Simulation summary

According to r2SCAN+rVV10, hexagonal Mg (10-10) covered by B2 TiRe (100) has a work of separation of 3.56 J/m^2, a shortest nearest-neighbor distance across the interface of 2.77 Å and a work function of the film minus that of the substrate of 0.82 eV.
At the r2SCAN+rVV10 level, Re(0001) on Mg-ended KMgF3(001) (cubic perovskite structure) (remark: this method failed a lab check: a work of adhesion's change between two substrates) shows a work of separation of 0.58 J/m^2, a W_adh (upper limit 2 × metal surface energy) of 0.58 J/m^2 and a contact angle of 145 °.
According to r²SCAN, Zn in Ir at 900 K has a GB segregation free energy of -0.262 eV, a solute segregation energy at the strongest trapping site of -0.482 eV and a solute misfit volume of -0.582 Å3.
At the r2SCAN+rVV10 with HSE06 band edges level, the La (111)–Hf-terminated SrHfO₃ (010) interface shows a Schottky barrier Φ_n of 1.16 eV.
At the r2SCAN+rVV10 level, hexagonal BeO (0001)A covered by cubic Laves phase HfMo₂ (111) (remark: this method failed a lab check: work of separation) shows a work of separation of 3.10 J/m^2.
According to HSE06 with r2SCAN's spin-orbit shift, MoS2 on ZrNBr has a calculated energy gap of the bottom layer of 2.579 eV and a calculated energy gap of the top layer of 2.074 eV.
At the r2SCAN+rVV10 with HSE06 band edges level, the fcc Pt (111)/trigonal GeO₂ (10-11) interface (remark: this method failed a lab check: a barrier's change between two metals on one substrate) shows a Schottky barrier Φ_n of 2.01 eV and a Schottky barrier Φ_p of 3.42 eV.
According to r2SCAN+rVV10, Fm-3m PrN(100) on Fm-3m RbH(100) has a work of separation of 0.34 J/m^2, a shortest nearest-neighbor distance across the interface of 2.57 Å and an interface dipole barrier of 1.87 eV.
At the r2SCAN+rVV10 level, Fm-3m CaF2(110) on Fm-3m TiN(100) (remark: this method missed its lab check) shows a film-normal component of the film material's bulk static dielectric tensor of 7.05 and an ion-clamped dielectric constant of the film's bulk crystal perpendicular to the film plane of 2.20.
At the r2SCAN+rVV10 level, the Pd (001)–Nb₂O₅ (110) interface (remark: this method failed a lab check: a work of adhesion's change between two substrates) shows a work of separation of 1.19 J/m^2, a W_adh (upper limit 2 × metal surface energy) of 1.19 J/m^2 and a contact angle of 116 °.
According to HSE06+SOC, the Al₀.₆₂₅Ga₀.₃₇₅As–GaAs heterointerface, (001) orientation, at the in-plane lattice constant of AlAs₀.₈₇₅Sb₀.₁₂₅ has an electron barrier from the first layer into the second layer of -0.372 eV, a hole barrier from the first layer into the second layer of -0.375 eV, a calculated energy gap of the first layer of 1.860 eV and a calculated energy gap of the second layer of 1.112 eV.
According to HSE06+SOC, In0.4375Al0.5625As/InP on InP(001) has an electron barrier from the first layer into the second layer of -0.310 eV, a hole barrier from the first layer into the second layer of 0.166 eV, a calculated energy gap of the first layer of 1.528 eV and a calculated energy gap of the second layer of 1.384 eV.